DFT results

[LDA] Zr2Y3CaN6 in C2/m, v_N× center (next to 2 Ca, 3 Y and 1 Zr), 36-atom supercell: mean density of states in a window of roughly ±0.4 eV centred on E_F = 0.225 states/eV per atom
[r2SCAN] BiCu2La5 in I4/mcm, Y_La center (12-fold site), 1/20 substitution (remark: doubtful: the cells may differ in a second way, such as a distortion that only some of them made, so their differences needn't come from the stated change): mean density of states in a window of roughly ±0.4 eV centred on E_F = 1.037 states/eV per atom
[HSE06] Zr3Hf2Sb3 in P63/mcm: mean density of states in a window of roughly ±0.4 eV centred on E_F = 0.693 states/eV per atom
[rev-vdW-DF2] GaNi7As2 in I4/mmm: mean density of states in a window of roughly ±0.4 eV centred on E_F = 0.580 states/eV per atom
[r²SCAN+rVV10] Ga4ZnNi3Y2 in P-4m2, v_Ni× center (5-fold site), 30-atom supercell: mean density of states in a window of roughly ±0.4 eV centred on E_F = 0.583 states/eV per atom
[HISS+SOC] Mo2Nb2C3 in C2/m: mean density of states in a window of roughly ±0.4 eV centred on E_F = 0.327 states/eV per atom
[BLYP] tetragonal perovskite SRO in I4/mcm, Ge_O center (6-fold site), 1/24 substitution: mean density of states in a window of roughly ±0.4 eV centred on E_F = 0.504 states/eV per atom, spin polarisation near the Fermi level = -17.19 %, total spin magnetic moment of the cell = 12.97 μB, highest spin magnetic moment among all atomic sites = 1.274 μB
[HSE06] ordered Mo1.5W1.5Si in R32: mean density of states in a window of roughly ±0.4 eV centred on E_F = 0.349 states/eV per atom, G_Hill = 154.5 GPa, VRH Young's modulus = 394.2 GPa, highest zone-center phonon frequency of the computed cell = 342.5 cm-1, mixing enthalpy with respect to Pm-3n Mo3Si and Pm-3n W3Si = -6.931 meV per atom, Poisson's ratio (Voigt–Reuss–Hill average) = 0.276
[SG4] Sn3ZnTi12 in Im-3m: mean density of states in a window of roughly ±0.4 eV centred on E_F = 1.359 states/eV per atom, mixing enthalpy with respect to Pm-3m Ti3Sn and Pm-3m Ti3Zn = -1.470 meV per atom
[TM] ordered Sn0.25Si0.75 in P3m1, Ge_Sn center (site 2 of 2), 1/8 substitution: mean density of states in a window of roughly ±0.4 eV centred on E_F = 0.084 states/eV per atom
[HSE06] GaCo3C in Pm-3m, S_C center, 1/7 substitution: mean density of states in a window of roughly ±0.4 eV centred on E_F = 0.386 states/eV per atom
[r²SCAN+D3(BJ)-ATM] GaZr5HfSb2 in Amm2: mean density of states in a window of roughly ±0.4 eV centred on E_F = 0.402 states/eV per atom